the study of a defect in HSE06 (with r2SCAN's lattice and size correction) run on orthorhombic LaScO3 [Pnma], Zr on Sc's site finished: Zr donor level below the conduction band minimum (HSE06) = 0.48 eV, HSE06 ionization energy of the deepest defect level, measured from the nearer band edge = 0.48 eV